MnI2 [P-3m1] (at 8 GPa) was studied in DFT (LDA) (remark: not the ground state), where its lowest q = 0 optical phonon frequency ν_opt (minus sign if imaginary) equals 93.82 1/cm.